Computed values

When the first transition state in the aqueous cleavage of the Sn-O bond of Sn(CH3)(OH)2-OSn(OH)2CH3 (a cluster model of a tin-oxo resist) by HF (3 further explicit waters, etchant at 1 mol/L, a path on which the metal first binds the new group; at this point: Sn-F forms) is calculated with ωB97M-V/SMD//B3LYP-D4, the bond order (Wiberg) of the Sn–O linkage to the departing fragment is 0.65, the IAO partial charge of the central Sn is 1.86 e, the charge of the departing O atom in the intrinsic atomic orbital basis is -1.01 e and the Wiberg bond index (WBI) for the incipient Sn–F bond is 0.05.

We ran HISS on near-interfacial V_O in an amorphous HfO2/In3GaZn2O8 bilayer, both layers amorphous (2.9 Å into the amorphous In3GaZn2O8 from interface 1) (remark: one site in one model; the glass itself may hold the carrier; includes a wider rearrangement of the stack; a lower structure may be missing; the same calculation in HSE06 missed its lab check) and found that its Fermi level above the amorphous In3GaZn2O8 VBM at which charge states +2 and 0 have equal formation energy is 3.14 eV.

When the electron-induced loss of a singly charged hydrogen cation from gas-phase SnHCl3 leaving neutral SnCl3 and 2 free electrons is calculated with r²SCAN-D4//ωB97X-D3(BJ) (remark: not checked against measurements), the thermochemical threshold Eth(0 K) is 16.38 eV.

We ran RPBE//rev-vdW-DF2 on the loss of one H atom from adsorbed CH3CH2CHCH2 to the Ru(10-15) surface, leaving CH3CHCHCH2* and H* and found that its forward barrier Ea,fwd, referenced to the adsorbed reactant is 0.17 eV and its transition-state level on the energy profile, with the gas-phase reactant as zero is -0.72 eV.

When the gas-phase reaction WCl5 + Si(OH)(CH3)(OSiH3)2 → W(OSi(CH3)(OSiH3)2)Cl4 + HCl (second reactant: a molecular model of a silanol beside a methyl; surface modeled: a low-k organosilicate) is calculated with ωB97M-V//ωB97X-D3(BJ) (remark: not checked against measurements; strong spin-orbit coupling is left out), the H(products) − H(reactants) at 298 K is -66.1 kJ mol⁻¹, the reaction Gibbs energy ΔrG at 100 °C and 1 bar is -45.2 kJ mol⁻¹, the reaction Gibbs energy ΔrG at 200 °C and 1 bar is -39.6 kJ mol⁻¹, the reaction Gibbs energy ΔrG at 300 °C and 1 bar is -34.1 kJ mol⁻¹ and the reaction Gibbs energy ΔrG at 400 °C and 1 bar is -28.6 kJ mol⁻¹.

When the reaction MoO2Cl2 → MoO2Cl* + Cl* at a full inhibitor layer of trimethoxy(propyl)silane (bound by Si(nPr)(OMe)3 → SiC5H13O2* + CH2O* + ½ H2; 2.0 per nm²) on Mo(110) (clean surface) (1.54 nm² cell) is calculated with optB88-vdW//r²SCAN+rVV10 (remark: not checked against measurements; the inhibitors move aside, over an unknown barrier), the ΔE, separated reactants → adsorbed products is -2.36 eV.

When an isolated pair of neutral Li and Ag atoms (lowest electronic state found, head-on collision, by centre-of-mass energy) is calculated with scalar-relativistic PBE0 (remark: not checked against measurements), the closest-approach distance at 1 eV is 1.601 Å, the closest-approach distance at 3 eV is 1.455 Å, the closest-approach distance at 10 eV is 1.216 Å, the closest-approach distance at 30 eV is 0.979 Å, the closest-approach distance at 100 eV is 0.721 Å and the closest-approach distance at 300 eV is 0.506 Å.

When the reaction O-[C4H12NSi]* + HfCl4 → O-HfCl3* + [C4H12NSi]Cl* at a full inhibitor layer of bis(dimethylamino)dimethylsilane (bound by SiMe2(NMe2)2 + H* → SiC4H12N* + C2H7N; 2.0 per nm²), less one molecule per cell, on amorphous TiO2 film surface with an areal OH density of 4.1/nm² (1.46 nm² cell) is calculated with HSE06-D3(BJ)//r²SCAN+rVV10 (remark: not checked against measurements; a higher saddle may lie on the way; one patch of a glass that a learned potential made), the transition-state level, with the zero of energy at the separated reactants is -0.39 eV and the ΔE‡ (from the adsorbed state) is 1.66 eV.

We ran PBEsol on polar orthorhombic (Pca21) Hf0.5Zr0.5O2 with Y on 3.12% of the cation sites and Ta on 3.12% of the cation sites (stress-free, one quasi-random Hf15Zr15YTaO64 cell, uniform polarization reversal through the tetragonal structure) (remark: the same calculation in r2SCAN+rVV10 missed its lab check; real films switch at far lower fields) and found that its intrinsic coercive field from the maximum slope of the switching path, forward is 14.0 MV/cm and its intrinsic coercive field for backward switching, from the steepest slope of the energy path is 13.5 MV/cm.

When an iron interstitial defect (Fe_i) in 4H-SiC (4H polytype, charge +2, no free-carrier scattering, averaged over directions) is calculated with HSE06 (partly with r²SCAN force constants) + T-matrix and Boltzmann transport (remark: the same calculation in r2SCAN missed its lab check on dopants that give free carriers; the defect's scattering is probably a little low), the lattice thermal conductivity at 300 K for a defect concentration of 1 × 10¹⁷ cm⁻³ is 471 W/(m K), the kL (300 K, defect conc. 1e18 cm⁻³) is 464 W/(m K), the kL (300 K, defect conc. 1e19 cm⁻³) is 407 W/(m K), the κL at 300 K with 1 × 10²⁰ defects/cm³ is 233 W/(m K) and the κ_lat(300 K) at a defect concentration of 1×10²¹ cm⁻³ is 89.6 W/(m K).

When the reaction HfCl4 → HfCl3* + Cl* at a full inhibitor layer of acetic acid (bound by AcOH + OH* → C2H3O2* + H2O; 3.8 per nm²), less one molecule per cell, on disordered RuO2 adlayer on Ru(0001) with surface OH coverage of 3.8 per nm² (model of native RuOx on Ru) (1.57 nm² cell, gas at 10 Pa) is calculated with transition-state theory on r²SCAN+rVV10 (remark: not checked against measurements; one patch of a glass that a learned potential made; the reference layer relaxed to a lower form; with estimated vibrations), the log10 A (s⁻¹), reaction from the adsorbed state, 250 °C is 13.1 and the lg(k/s⁻¹) for the reaction starting from the adsorbed state, 250 °C is 9.4.

We ran ωB97M-V//PBE0-D3(BJ) on the gas-phase reaction AlH2I → AlHI + H (remark: not checked against measurements) and found that its bond strength as the dissociation enthalpy at T = 298 K is 349.2 kJ mol⁻¹, its Gibbs free energy of reaction at 298 K and 1 bar is 314 kJ mol⁻¹, its Gibbs free energy of reaction at 500 K and 1 bar is 289 kJ mol⁻¹ and its Gibbs free energy of reaction at 700 K and 1 bar is 264 kJ mol⁻¹.

When the gas-phase dissociation CoEt(CO)3 → CoEt(CO)2 + CO is calculated with PBE0-D3(BJ)//ωB97X-D3(BJ) (remark: not checked against measurements), the bond dissociation energy (BDE) at 0 K is 1.13 eV.

When gaseous Cr(OH)2 (name: dihydroxochromium) is calculated with ωB97M-V//ωB97X-D3(BJ), the multiplicity of the electronic ground state is 5.

When the germanium–cobalt complex (Ge_Si–Co_i) in diamond cubic Si (charge +1, spin 1, about C2v symmetry, nucleus: Si with 4 Si at 2.35 to 2.39 Å and 1 Co at 2.42 Å, 2.42 Å from the atom with the most spin, mean of 2 alike) is calculated with r²SCAN on HSE06 geometries, the net spin within the atom's Voronoi cell is 0.048 electrons.

When the aqueous cleavage of the Hf-O bond of Hf(OH)3-OTi(OH)3 (a cluster model of doped or mixed HfO2) by HF (3 further explicit waters, etchant at 1 mol/L, a path on which the metal first binds the new group) is calculated with ωB97M-V/C-PCM//B3LYP-D4 (remark: this method missed its lab check; the metal has fewer neighbors than in many solids, so may react far more easily than its film; the metal may hold too few waters; ωB97M-V's barriers on metals are below measured ones; forms with a further bridge, which can be much lower, were left out), the activation free energy at 25 °C (largest rise from the reactants or any earlier minimum) is 85.8 kJ mol⁻¹ and the log10(k_Eyring/s⁻¹) per bond at 25 °C with 1 mol/L etchant is -2.2.

We ran ωB97X-D3(BJ) on the precursor complex in the gas-phase ligand metathesis of Rh(CH2CHCH2)3 with AlI3 giving Rh(CH2CHCH2)2I and Al(CH2CHCH2)I2 (singlet) and found that its distance between the Al and C atoms that become bonded in the reaction is 2.06 Å and its Mayer bond order of the Al–C bond formed in the reaction is 0.74.

When gaseous Ag(N2) (name: (dinitrogen)silver) is calculated with binary-encounter-Bethe (BEB) theory on Hartree-Fock orbitals with an ωB97M-V threshold (remark: not checked against measurements; Hartree-Fock's electronic state may differ from DFT's), the peak electron-impact TICS is 7.83 Å² and the peak position of the electron-impact ionization cross section is 83 eV.

When V_O–F complex near the a-HfO2/a-InGa3Zn2O8 interface (0.7 Å into the amorphous InGa3Zn2O8 from interface 1) is calculated with HISS (remark: one site in one model; a nearby site is lower; a lower state of another sort isn't counted; a lower structure may be missing; not checked against measurements), the energy released on binding a free F atom, with the Fermi level at the valence-band maximum of amorphous InGa3Zn2O8 is 1.20 eV and the fluorine binding energy (positive when bound, relative to the free atom) for a midgap Fermi level in amorphous InGa3Zn2O8 is 3.11 eV.

When near-interfacial O_i defect in an a-Al2O3/a-InGa3Zn2O8 stack (0.9 Å into the amorphous InGa3Zn2O8 from interface 2, bonded to 1 Al + 1 Ga + 1 O at charge +2, bonded to 1 Ga + 1 In + 1 Zn at charge -2, Fermi level at the VBM of amorphous InGa3Zn2O8, against O2 molecules) is calculated with HISS (remark: one site in one model; not checked against measurements), the ΔHf (q = +2) is -1.50 eV, the ΔHf (q = +1) is -0.01 eV and the ΔHf (q = 0) is 1.05 eV.

When a sulfur atom occupying an arsenic lattice site (S_As) in zinc-blende InAs (charge +1, no free-carrier scattering, 1e20 defects/cm³) is calculated with PBEsol (partly with r²SCAN force constants) + T-matrix and Boltzmann transport (remark: the same calculation in r2SCAN missed its lab check on dopants that give free carriers; the defect's scattering is probably a little low; the host's gap nearly or wholly closes in this functional), the κL (300 K, defect IFC perturbation only) is 18.2 W/(m K).

When thermal atomic layer deposition of NiSi2 from Ni(PF3)4 followed by SiH3N(CH3)2 on the Si-terminated NiSi2(111) surface (doses: 10 Pa for 2 s then 100 Pa for 10 s, with 5 s purges) is calculated with a mean-field microkinetic model on optB88-vdW//rev-vdW-DF2 (worse than guessing on published processes) (remark: this model missed its lab check; no growth of NiSi2; that may be false, as this functional puts deposition too far uphill), the net Ni GPC at 200 °C is 0.00 atoms/nm², the net Si GPC at 200 °C is 0.00 atoms/nm², the net Ni GPC at 300 °C is 0.00 atoms/nm², the net Si GPC at 300 °C is 0.00 atoms/nm², the net Ni GPC at 400 °C is 0.00 atoms/nm² and the net Si GPC at 400 °C is 0.00 atoms/nm².

When antipolar orthorhombic (Pbca) HfO2 with Lu on 6.25% of the cation sites and Nb on 6.25% of the cation sites (stress-free, one quasi-random Hf28Lu2Nb2O64 cell) is calculated with PBEsol (remark: not checked against measurements), the shortest lattice parameter of the pseudocubic cell is 4.994 Å, the intermediate axis length of the pseudocubic unit cell is 5.051 Å and the largest pseudocubic lattice parameter is 5.219 Å.

We ran rev-vdW-DF2 on the loss of one H atom from adsorbed CH3CH2I to the Rh(111) surface, leaving CH3CHI* and H* (remark: not checked against measurements) and found that its ΔrE for separately adsorbed species is 1.53 eV.